Simulation summary

Calculations on the aqueous reaction HF + Si(OH)2(OSiH3)(CH2CH2CH2NH2) → SiF(OH)2(CH2CH2CH2NH2) + SiH3(OH) (undissociated molecules at 1 mol/L in pure water, no explicit solvent) with LC-ωPBE-D3(BJ)/SMD//B3LYP-D4 (remark: checked against only a few measurements; the continuum hydrates HF too weakly) yield a ΔrG(25 °C) of -24.5 kJ/mol. Calculations on the aqueous reaction HF + [B(OH)3(OSiH3)]⁻ → [BF(OH)3]⁻ + SiH3(OH) (undissociated solutes at 1 mol L⁻¹ in pure water, no explicit solvent molecules) with ωB97M-V/C-PCM//B3LYP-D4 (remark: ωB97M-V favors borates' fluorination far too much, to judge by measurements; continuum solvation is poor at so high a charge) yield a ΔrG(25 °C) of -48.6 kJ/mol. With LC-ωPBE-D3(BJ)/SMD//B3LYP-D4, we obtain for the aqueous reaction HOOCCOOH + Sn(OH)3(OIn(OH)2(H2O)) → In(OH)2(OC(O)(C(O)(OH)))(H2O) + Sn(OH)4 (undissociated solutes at 1 mol L⁻¹ in pure water, no explicit solvent molecules) (remark: checked against only a few measurements) a ΔrG(25 °C) of -41.8 kJ/mol. Calculations on the aqueous reaction H2O + H16OSi10 (SMILES O[Si]12[SiH2][SiH]3[SiH2][SiH]([SiH2][SiH]([SiH2]3)[SiH2]1)[SiH2]2) → H18O2Si10 (SMILES O[Si]1(O)[SiH2][SiH]2[SiH2][SiH]([SiH3])[SiH2][SiH]([SiH2]2)[SiH2]1) (undissociated molecules at 1 mol/L in pure water, no explicit solvent) with DLPNO-CCSD(T)/CBS//B3LYP-D4 plus ωB97M-V/SMD solvation (remark: checked against only a few measurements) yield a ΔrG(25 °C) of -49.3 kJ/mol. Calculations on the solution-phase reaction Si(OH)3(OS(O)2(OH)) + H3PO4 = Si(OH)3(OP(O)(OH)2) + H2SO4 (as written, in water) (undissociated solutes at 1 mol L⁻¹ in pure water, no explicit solvent molecules) with DLPNO-CCSD(T)/CBS//B3LYP-D4 plus ωB97M-V/SMD solvation (remark: checked against only a few measurements) yield a ΔrG(25 °C) of -7.3 kJ/mol. With ωB97M-V/C-PCM//B3LYP-D4, we obtain for the conversion of HBr and Ga(OH)2(SbH2)(H2O) to GaBr(OH)2(H2O) and SbH3 in an aqueous medium (undissociated solutes at 1 mol L⁻¹ in pure water, no explicit solvent molecules) (remark: checked against only a few measurements) a ΔrG(25 °C) of -70.1 kJ/mol. Calculations on the solution-phase reaction Si(NH2)2(OSiH3)(NHSiH3) + H3PO4 → SiH3(NH2) + Si(NH2)2(OSiH3)(OP(O)(OH)2) with water as the solvent (undissociated solutes at 1 mol L⁻¹ in pure water, no explicit solvent molecules) with DLPNO-CCSD(T)/CBS//B3LYP-D4 plus ωB97M-V/SMD solvation (remark: checked against only a few measurements) yield a ΔrG(25 °C) of -57.2 kJ/mol. Calculations on the aqueous reaction Si(OH)(CH3)(OSiH3)2 + HF → CH4 + SiF(OH)(OSiH3)2 (undissociated molecules at 1 mol/L in pure water, no explicit solvent) with ωB97M-V/SMD//B3LYP-D4 (remark: checked against only a few measurements; the continuum hydrates HF too weakly) yield a ΔrG(25 °C) of -127.1 kJ/mol and an electronic reaction energy of -126.7 kJ/mol. With r2SCAN-D4/SMD//B3LYP-D4, we obtain for the formation of GaF(OH)2(H2O) and Sn(OH)4 from HF and Sn(OH)3(OGa(OH)2(H2O)) in an aqueous medium (undissociated solutes at 1 mol L⁻¹ in pure water, no explicit solvent molecules) (remark: checked against only a few measurements; the continuum hydrates HF too weakly) a ΔrG(25 °C) of -41.3 kJ/mol. With DLPNO-CCSD(T)/CBS//B3LYP-D4 plus ωB97M-V/SMD solvation, we obtain for the aqueous reaction CH3C(O)OOH + Si(OH)(SiH3)2(SnH3) → CH3COOH + Si(OH)(SiH3)(SnH3)(OSiH3) (undissociated molecules at 1 mol/L in pure water, no explicit solvent) (remark: checked against only a few measurements) a ΔrG(25 °C) of -523.1 kJ/mol. Calculations on the conversion of S(O)2(OH)(OOH) and Ge(OH)2(SiH3)2 to H2SO4 and Ge(OH)2(SiH3)(OSiH3) in an aqueous medium (undissociated solutes at 1 mol L⁻¹ in pure water, no explicit solvent molecules) with DLPNO-CCSD(T)/CBS//B3LYP-D4 plus ωB97M-V/SMD solvation (remark: checked against only a few measurements) yield a ΔrG(25 °C) of -485.1 kJ/mol. Calculations on the conversion of H2O and InCl2(PH2)(H2O) to PH3 and InCl2(OH)(H2O) in an aqueous medium (undissociated solutes at 1 mol L⁻¹ in pure water, no explicit solvent molecules) with LC-ωPBE-D3(BJ)/SMD//B3LYP-D4 (remark: checked against only a few measurements) yield a ΔrG(25 °C) of 28.6 kJ/mol. Calculations on the aqueous reaction HF + H10Si5 (SMILES [SiH2]1[SiH2][SiH2][SiH2][SiH2]1) → SiH2F(SiH2SiH2SiH2SiH3) (undissociated solutes at 1 mol L⁻¹ in pure water, no explicit solvent molecules) with ωB97M-V/C-PCM//B3LYP-D4 (remark: checked against only a few measurements) yield a ΔrG(25 °C) of -85.3 kJ/mol. Calculations on the conversion of HF and Si(NH2)3(NHSiH3) to NH3 and SiF(NH2)2(NHSiH3) in an aqueous medium (undissociated solutes at 1 mol L⁻¹ in pure water, no explicit solvent molecules) with ωB97M-V/SMD//B3LYP-D4 (remark: checked against only a few measurements; the continuum hydrates HF too weakly) yield a ΔrG(25 °C) of -93.9 kJ/mol and an electronic reaction energy of -90.2 kJ/mol. With PBE0-D3(BJ)/SMD//B3LYP-D4, we obtain for the formation of Ge(OH)3(NH2) and GeCl(OH)3 from HCl and Ge(OH)3(NHGe(OH)3) in an aqueous medium (undissociated solutes at 1 mol L⁻¹ in pure water, no explicit solvent molecules) (remark: checked against only a few measurements) a ΔrG(25 °C) of -51.7 kJ/mol. With DLPNO-CCSD(T)/CBS//B3LYP-D4 plus ωB97M-V/SMD solvation, we obtain for the conversion of HF and Ge(OH)2(OGeH3)2 to GeH3(OH) and GeF(OH)2(OGeH3) in an aqueous medium (undissociated solutes at 1 mol L⁻¹ in pure water, no explicit solvent molecules) (remark: checked against only a few measurements; the continuum hydrates HF too weakly) a ΔrG(25 °C) of -19.5 kJ/mol. Calculations on the aqueous reaction CH3COOH + Ga(OH)2(PH2)(H2O) → Ga(OH)2(OC(O)(CH3))(H2O) + PH3 (undissociated solutes at 1 mol L⁻¹ in pure water, no explicit solvent molecules) with PBE0-D3(BJ)/SMD//B3LYP-D4 (remark: checked against only a few measurements) yield a ΔrG(25 °C) of -27.3 kJ/mol. Calculations on the solution-phase reaction NH2OH + Ga(OH)2(NHGa(OH)2(H2O))(H2O) → Ga(OH)2(ONH2)(H2O) + Ga(OH)2(NH2)(H2O) (H2O solvent) (undissociated solutes at 1 mol L⁻¹ in pure water, no explicit solvent molecules) with LC-ωPBE-D3(BJ)/SMD//B3LYP-D4 (remark: checked against only a few measurements) yield a ΔrG(25 °C) of -36.6 kJ/mol. With r2SCAN-D4/SMD//B3LYP-D4, we obtain for the conversion of H2O2 and Ge(OH)4 to H2O and Ge(OH)3(OOH) in an aqueous medium (undissociated solutes at 1 mol L⁻¹ in pure water, no explicit solvent molecules) (remark: checked against only a few measurements) a ΔrG(25 °C) of 18.5 kJ/mol. With LC-ωPBE-D3(BJ)/SMD//B3LYP-D4, we obtain for the aqueous reaction HF + [Si(OH)3(OAl(OH)3)]⁻ → Si(OH)4 + [AlF(OH)3]⁻ (undissociated solutes at 1 mol L⁻¹ in pure water, no explicit solvent molecules) (remark: checked against only a few measurements; the continuum hydrates HF too weakly; continuum solvation is poor at so high a charge) a ΔrG(25 °C) of -41.2 kJ/mol. Calculations on the aqueous reaction H3PO4 + [Si(OH)3(OB(OH)3)]⁻ → Si(OH)3(OP(O)(OH)2) + [B(OH)4]⁻ (undissociated solutes at 1 mol L⁻¹ in pure water, no explicit solvent molecules) with DLPNO-CCSD(T)/CBS//B3LYP-D4 plus ωB97M-V/SMD solvation (remark: checked against only a few measurements) yield a ΔrG(25 °C) of 16.8 kJ/mol. Calculations on the conversion of CH3C(O)OOH and GeH2(GeH3)2 to CH3COOH and GeH2(GeH3)(OGeH3) in an aqueous medium (undissociated solutes at 1 mol L⁻¹ in pure water, no explicit solvent molecules) with ωB97M-V/C-PCM//B3LYP-D4 (remark: checked against only a few measurements) yield a ΔrG(25 °C) of -336.4 kJ/mol. Calculations on the conversion of HF and SiH(GeH3)2(SiH3) to SiF(GeH3)2(SiH3) and H2 in an aqueous medium (undissociated solutes at 1 mol L⁻¹ in pure water, no explicit solvent molecules) with ωB97M-V/SMD//B3LYP-D4 (remark: checked against only a few measurements; the continuum hydrates HF too weakly) yield a ΔrG(25 °C) of -69.4 kJ/mol and an electronic reaction energy of -64.4 kJ/mol. With LC-ωPBE-D3(BJ)/SMD//B3LYP-D4, we obtain for the conversion of HF and SiHF(OH)2 to SiF2(OH)2 and H2 in an aqueous medium (undissociated solutes at 1 mol L⁻¹ in pure water, no explicit solvent molecules) (remark: checked against only a few measurements; the continuum hydrates HF too weakly) a ΔrG(25 °C) of -110.0 kJ/mol. With PBE0-D3(BJ)/SMD//B3LYP-D4, we obtain for the conversion of H2O and Si(OH)(SiH3)3 to Si(OH)2(SiH3)2 and SiH4 in an aqueous medium (undissociated solutes at 1 mol L⁻¹ in pure water, no explicit solvent molecules) (remark: checked against only a few measurements) a ΔrG(25 °C) of -76.8 kJ/mol. With ωB97M-V/C-PCM//B3LYP-D4, we obtain for the conversion of HF and Ge(OH)(GeH3)(SiH3)2 to GeF(OH)(GeH3)(SiH3) and SiH4 in an aqueous medium (undissociated solutes at 1 mol L⁻¹ in pure water, no explicit solvent molecules) (remark: checked against only a few measurements) a ΔrG(25 °C) of -57.6 kJ/mol. With r2SCAN-D4/SMD//B3LYP-D4, we obtain for the aqueous reaction H3PO4 + SiH(OH)(SiH3)2 → H2O + P(O)(OH)2(OSiH(SiH3)2) (undissociated molecules at 1 mol/L in pure water, no explicit solvent) (remark: checked against only a few measurements) a ΔrG(25 °C) of 5.8 kJ/mol. Calculations on the conversion of NH2OH and Si(OH)2(SiH3)2 to Si(OH)2(ONH2)(SiH3) and SiH4 in an aqueous medium (undissociated solutes at 1 mol L⁻¹ in pure water, no explicit solvent molecules) with PBE0-D3(BJ)/SMD//B3LYP-D4 (remark: checked against only a few measurements) yield a ΔrG(25 °C) of -93.1 kJ/mol. Calculations on the aqueous reaction H2O2 + In(OH)2(SbH2)(H2O) → H2O + In(OH)2(OSbH2)(H2O) (undissociated molecules at 1 mol/L in pure water, no explicit solvent) with r2SCAN-D4/SMD//B3LYP-D4 (remark: checked against only a few measurements) yield a ΔrG(25 °C) of -276.7 kJ/mol. With r2SCAN-D4/SMD//B3LYP-D4, we obtain for the aqueous reaction HF + Sn(OH)3(OIn(OH)2(H2O)) → InF(OH)2(H2O) + Sn(OH)4 (undissociated molecules at 1 mol/L in pure water, no explicit solvent) (remark: checked against only a few measurements; the continuum hydrates HF too weakly) a ΔrG(25 °C) of -41.5 kJ/mol. Calculations on the conversion of HF and GeH2(GeH3)2 to GeHF(GeH3)2 and H2 in an aqueous medium (undissociated solutes at 1 mol L⁻¹ in pure water, no explicit solvent molecules) with PBE0-D3(BJ)/SMD//B3LYP-D4 (remark: checked against only a few measurements; the continuum hydrates HF too weakly) yield a ΔrG(25 °C) of -18.7 kJ/mol. Calculations on the aqueous reaction HF + Ge(SiH3)(OSiH3)3 → GeF(OSiH3)3 + SiH4 (undissociated molecules at 1 mol/L in pure water, no explicit solvent) with LC-ωPBE-D3(BJ)/SMD//B3LYP-D4 (remark: checked against only a few measurements; the continuum hydrates HF too weakly) yield a ΔrG(25 °C) of -30.9 kJ/mol.